DFT results

Ru4Zr3Er(211) surface [Im-3m] by r2SCAN → work function φ 3.67 eV
NaLi2Ga [Fm-3m], (111) surface by r2SCAN → work function φ 2.53 eV
Sr7Ge5N4(001) surface [P21/m] by r2SCAN+rVV10 → work function φ 3.18 eV
Zr2Tc2C3 [C2/m], (31-1) surface by PBEsol → work function φ 3.86 eV
RuTc3Y2(0001) surface [P63/mmc] by r2SCAN → work function φ 2.62 eV
BeTaB(11-21) surface [P-6m2] by r2SCAN → work function φ 4.38 eV
InPd5As(113) surface [P4/mmm] by r2SCAN → work function φ 4.76 eV
Sn4Pt3IrHf4(100) surface [P-43m] by r2SCAN → work function φ 4.22 eV
NiCoSi(310) surface [C2/m] by r2SCAN → work function φ 4.85 eV
In2Y5O2(001) surface [Imma] by r2SCAN → work function φ 3.17 eV
Ga3Mg5(112) surface [I4/mcm] by r2SCAN → work function φ 3.75 eV
Fe3RbTe3(100) surface [P21/m] by r2SCAN → work function φ 3.87 eV
C49 TiSi2(010) surface [Cmcm] by r2SCAN+rVV10 → work function φ 4.25 eV; vs measured: TiSi2 (Fddd): work function = 3.95 eV
Rh4Si3As(110) surface [Cmc21] by r2SCAN → work function φ 4.91 eV
Ag3Mn(110) surface [P4/mmm] by r2SCAN → work function φ 4.10 eV
BiZr2O2 [I4/mmm], (001) surface by r2SCAN → work function φ 5.07 eV
Nb2Ba3O7(001) surface [I4/mmm] by r2SCAN → work function φ 1.96 eV
IrTa(010) surface [Cmcm] by r2SCAN → work function φ 4.81 eV
NaLi2Ga9Sn3P12 [P3m1], (11-20) surface by r2SCAN+rVV10 → work function φ 4.88 eV
PtFe3(101) surface [Immm] by r2SCAN → work function φ 3.97 eV
Mg2TiO3 [P63/mmc], (10-10) surface by r2SCAN → work function φ 2.77 eV
Heusler AlZrNi2(221) surface, ISPIN = 1 by r2SCAN → work function φ 3.60 eV
B2 W0.5Mo0.5(210) surface by r2SCAN → work function φ 3.98 eV
Zr4S5 [C2/m], (31-2) surface by r2SCAN → work function φ 3.48 eV
HgAu3(110) surface [Pm-3m] by r2SCAN → work function φ 4.75 eV
Sn4In4Ca(210) surface [I4/mmm] by r2SCAN → work function φ 3.85 eV
ScBeSi [P63/mmc], (11-24) surface by r2SCAN+rVV10 → work function φ 4.11 eV
Sc5Ge3(11-22) surface [P63/mcm] by r2SCAN → work function φ 3.52 eV
Ag2BaP4(110) surface [Fddd] by r2SCAN+rVV10 → work function φ 4.21 eV
PbW2O6 [Fm-3m], (221) surface by r2SCAN → work function φ 4.07 eV
cubic Laves phase Co2Lu(100) surface by r2SCAN → work function φ 3.35 eV
Hf3O(11-23) surface [R-3c] by r2SCAN → work function φ 3.88 eV